First-principles data

* La2PbSnO6 in R-3: MACE-MPA-0+D3(BJ) (machine-learned potential) lowest optical phonon frequency at Γ (imaginary shown as negative) 71.80 cm-1
* orthorhombic O4TiW in Cmmm, no. 65, -1% (010) biaxial strain: DFT (PBE) N(E_F) 0.612 states/eV per atom, strain energy E_s 4.298 meV per atom, avg. in-plane stress (+ = tension) -6.390 GPa
* monoclinic ordered Ge0.5Si2.5N4 in Pm, no. 6, +6.75% [010]/[001] shear strain: GFN1-xTB (tight binding) harmonic mean of the directional hole effective masses 1.857 m_0, strain energy E_s 10.46 meV per atom, tangential stress 4.297 GPa
* tetragonal Pb5SSeTe3 in I4mm, no. 107, -0.8% [001] uniaxial strain: DFT (PBE) a 4.538 Å, unit cell dimension c 31.69 Å, volumetric mass density 7.786 g/cm^3, average nearest-neighbor distance 3.082 Å, d_min(Se–first shell) 2.980 Å, longest center-to-vertex distance in the Se coordination polyhedron 3.210 Å
* MgSnO2 in Pmm2, Pmm2 order with 67% unlike pairs: r²SCAN+D3(BJ) formation energy from the elements -1.92 eV/atom
* monoclinic ordered Si2.5Ge0.5Sb4 in Pm, no. 6, +3% [100] uniaxial strain: MACE-MPA-0 (machine-learned potential) mean atomic volume 32.8 Å³ per atom
* hexagonal SnTi3: PW91 electronic density of states near the Fermi level (within about 0.2 eV) 1.034 states/eV per atom
* tetragonal KNb2O6Rb in P4/mmm, no. 123: DFT (PBE) average electron effective mass 0.37 m_0
* trigonal CSnTiV in P3m1, no. 156, same cell size and shape as GaVCSn: revTPSS electronic density of states near the Fermi level (within about 0.2 eV) 0.875 states/eV per atom, average electron speed at the Fermi level 1.916 10⁵ m/s
* tetragonal LaLuMgO4 in I4mm, no. 107: DFT (PBE) harmonic mean of the directional hole effective masses 2.188 m_0
* Sn2S3Se in Pm: r²SCAN+rVV10 mean atomic volume 23.9 Å³ per atom
* monoclinic ordered ZnS0.75Se0.25 in Pm, no. 6, +1.5% axial strain along [001] at fixed cross-section: r2SCAN meta-GGA calculated band gap 2.30 eV